1. O-deficient orthorhombic Pca2_1 Hf0.5Zr0.5O2 with uncompensated vacancies on 4.69% of the O sites, cell and ions relaxed to zero stress, single Hf16Zr16O61 SQS cell: HSE (remark: not checked against measurements) theoretical E_g (counting any defect levels) 2.16 eV
2. WS2/Al2Se3 heterobilayer with polar α-In2Se3-type Al2Se3, cells: 2×2 on √3×√3, twist: 30°, polar layer: strained to match, dipole away from WS2, sixfold side at the interface: HSE06 on r²SCAN+rVV10 geometries (remark: not checked against measurements) theoretical E_g 1.41 eV
3. (In, Nb):HfO2, antipolar orthorhombic Pbca, In/(all cations) = 3.12%, Nb/(all cations) = 3.12%, cell and ions relaxed to zero stress, single Hf30InNbO64 SQS cell: DFT-LDA (remark: not checked against measurements) theoretical E_g (counting any defect levels) 3.24 eV
4. beryllium-doped wurtzite ZnO (25% of cation sites), (0001)-oriented film at +3% biaxial strain, single Zn36Be12O48 special quasirandom structure: HSE06 on r²SCAN+rVV10 geometries (remark: this method missed its lab check) theoretical E_g (counting any defect levels) 3.38 eV
5. wurtzite GaN with Ge on 18.8% of the cation sites and compensating vacancies on 6.25% of the cation sites, stress-free, one quasi-random Ga36Ge9N48 cell: HSE (remark: this method missed its lab check) theoretical E_g (counting any defect levels) 2.48 eV
6. rutile TiO2, (111) film strained 25% of the way to the lattice of SnO2, space group C2: HSE06 on r²SCAN+rVV10 geometries (remark: not checked against measurements; its symmetry isn't settled) theoretical E_g 3.41 eV
7. Pca2₁ ZrO2 with 6.25% Pb on cation sites, compensated by vacancies on 3.12% of O sites, cell and ions relaxed to zero stress, single Zr30Pb2O62 SQS cell: r²SCAN (remark: not checked against measurements) theoretical E_g (counting any defect levels) 3.22 eV
8. vacancy-compensated Nd-doped HfO2 (monoclinic, P21/c) with 18.8% Nd on cation sites and 4.69% vacancies on O sites, cell and ions relaxed to zero stress, single Hf26Nd6O61 SQS cell: HSE06 on r²SCAN+rVV10 geometries (remark: not checked against measurements; 4f levels left out) theoretical E_g (counting any defect levels) 5.56 eV
9. polar orthorhombic (Pca21) HfO2 with La on 6.25% of the cation sites and compensating vacancies on 1.56% of the O sites, (111) film at -1% biaxial strain, one quasi-random Hf30La2O63 cell: GGA-PBEsol (remark: not checked against measurements) theoretical E_g (counting any defect levels) 3.50 eV
10. MoS2–WS2 bilayer stacked AbA–BaB with the upper WS2 layer rotated in plane by 180°, stacking listed bottom to top, anions in uppercase, layers strained to a common in-plane lattice constant: DFT-LDA (remark: not checked against measurements) theoretical E_g 1.22 eV
11. AbA/BaB/AbA-stacked 3-layer MoSe2, stacking listed bottom to top, anions in uppercase: HSE06 on r²SCAN+rVV10 geometries (remark: not checked against measurements) theoretical E_g 1.61 eV
12. planar-constrained hexagonal h-AlN with 8.33% of the cations replaced by B, cell and ions relaxed to zero stress, single Al44B4N48 SQS cell: HSE06 on r²SCAN+rVV10 geometries (remark: this method missed its lab check) theoretical E_g (counting any defect levels) 4.40 eV
13. wurtzite AlN with Zn on 4.17% of the cation sites and V on 2.08% of the cation sites, stress-free, one quasi-random Al45Zn2VN48 cell: r²SCAN (remark: the same calculation in HSE06 missed its lab check) theoretical E_g (counting any defect levels) 1.63 eV
14. HfO2:Si (polar orthorhombic, Pca2_1) with Si on 6.25% of cation sites and 1.56% of O sites vacant, the vacancies uncompensated, cell and ions relaxed to zero stress, single Hf30Si2O63 SQS cell: HSE (remark: not checked against measurements) theoretical E_g (counting any defect levels) 2.49 eV
15. Pca2₁ ZrO2 with 6.25% Gd on cation sites, compensated by vacancies on 1.56% of O sites, 0 GPa, one Zr30Gd2O63 quasirandom supercell, lowest of the unconstrained ferroelectric switching paths found, 32 formula units: HSE06 on r²SCAN+rVV10 geometries (remark: 4f levels left out) theoretical E_g (at the transition state) 5.43 eV
16. α-PbO2 phase of TiO2 with 2 gadolinium in place of titanium and 1 oxygen vacancy per 12 formula units, lowest-energy config. found, stress σ = 0, s.g. P1: HSE06 on r²SCAN+rVV10 geometries (remark: not checked against measurements; the α-PbO2-type cell is partly reconstructed; the α-PbO2-type cell's phonons weren't tested; 4f levels left out) theoretical E_g 4.33 eV
17. rutile-phase TiO2 containing 2 Ga in place of Ti and 2 Cl in place of O per 8 formula units, most stable of the configurations tested, unstressed, monoclinic Cm: HSE06 on r²SCAN+rVV10 geometries (remark: not checked against measurements) theoretical E_g 3.88 eV
18. wurtzite-structure AlN containing 16.7 at.% calcium and 16.7 at.% silicon relative to total cations, (0001)-oriented film at -3% biaxial strain, single Al32Ca8Si8N48 special quasirandom structure: HSE06 on r²SCAN+rVV10 geometries (remark: this method missed its lab check) theoretical E_g (counting any defect levels) 3.86 eV
19. wurtzite Al0.75Sc0.25N with B on 8.33% of the cation sites, (0001) film at +3% biaxial strain, one quasi-random Al32Sc12B4N48 cell, lowest unconstrained path found for polarization reversal in 48 formula units: HSE06 on r²SCAN+rVV10 geometries theoretical E_g (at the transition state) 3.60 eV
20. Hf0.5Zr0.5O2:Ge (Pca2₁, Ge on 3.12% of cation sites), zero stress, single Zr16Hf15GeO64 SQS cell, homogeneous polarization switching with polar and spacer layers interchanged: HSE06 on r²SCAN+rVV10 geometries (remark: another path to the same state is lower) theoretical E_g (at the transition state) 5.85 eV
21. a 5-layer stack of MoS2 in AbA CaC AcA CaC AbA stacking, sites lettered from the bottom, anions in capitals: r²SCAN+rVV10 (remark: not checked against measurements) theoretical E_g 1.11 eV
22. MoS2/Ga2S3 heterobilayer with polar α-In2Se3-type Ga2S3, cells: 2×2 on √3×√3, twist: 30°, polar layer: strained to match, dipole away from MoS2, sixfold side at the interface: HSE06 on r²SCAN+rVV10 geometries (remark: not checked against measurements) theoretical E_g 1.37 eV
23. rutile-structured TiO2 with O-site co-substitution of 1 N and 1 F per 8-f.u. supercell, most stable of the configurations tested, unstressed, monoclinic Cm: DFT-LDA (remark: not checked against measurements) theoretical E_g 1.76 eV
24. gadolinium-doped wurtzite AlN (25% of cation sites), cell and ions relaxed to zero stress, single Al36Gd12N48 SQS cell: HSE (remark: this method missed its lab check; 4f levels left out) theoretical E_g (counting any defect levels) 3.90 eV